First-principles data

## lithium strontium plutonium bromide Li<sub>2</sub>SrPuBr<sub>8</sub> (P-1, No. 2)
r2SCAN+U results
atomic volume: 33.6 Å3/atom

## La3Tl5 (Cmcm)
r²SCAN results
spectral width of the hyperbolic regime: 0.00 eV
mean interband ε″ (800–2500 nm): 39

## intermetallic La<sub>2</sub>Rh<sub>4</sub>PdSn<sub>3</sub> (P-4m2, No. 115)
r²SCAN results
real permittivity ε′ at 633 nm: -2.4
optical dielectric constant (imaginary part, 633 nm): 18

## ScCuZn4 (Pmma)
r²SCAN results
abs(C<sub>Q</sub>) for Cu: 11.5 MHz
position of the highest-frequency peak in the copper NQR spectrum: 5.84 MHz

## intermetallic LaNiZn<sub>3</sub> (Cmcm, No. 63)
r²SCAN results
average QTAIM atomic volume of La: 22.4 Å^3
average QTAIM atomic volume of Ni: 17.6 Å^3
average QTAIM atomic volume of Zn: 16.9 Å^3

## Mn<sub>2</sub>Rb<sub>3</sub>Br<sub>2</sub>Cl<sub>5</sub> (I4/mmm, No. 139)
r2SCAN+U+rVV10 results
magnetic moment per atom: 0.00 μB/atom

## WICl3 (C2/c)
r2SCAN+U+rVV10 results
average electron effective mass: 7.30 m_e

## strontium copper fluoride Sr<sub>4</sub>Cu<sub>6</sub>F<sub>19</sub> (I23, No. 197)
r²SCAN results
saturation magnetization: 0.16 T
spin polarization at the Fermi level: -100 %